Computed values

Calculations on tantalum nitride (#187) (WC-type phase, biaxial tension in (0001), εxx = εyy, σzz = 0, z normal to the plane) with r²SCAN (remark: past the first instability in r2SCAN) yield a separation of the tantalum–nitrogen neighbours most extended by the load when biaxially strained by 16% of 2.409 angstrom, a separation of the tantalum–nitrogen neighbours most extended by the load when biaxially strained by 18% of 2.435 angstrom, a separation of the tantalum–nitrogen neighbours most extended by the load when biaxially strained by 20% of 2.460 angstrom, a separation of the tantalum–nitrogen neighbours most extended by the load when biaxially strained by 22% of 2.486 angstrom, a separation of the tantalum–nitrogen neighbours most extended by the load when biaxially strained by 24% of 2.512 angstrom and a separation of the tantalum–nitrogen neighbours most extended by the load when biaxially strained by 26% of 2.538 angstrom.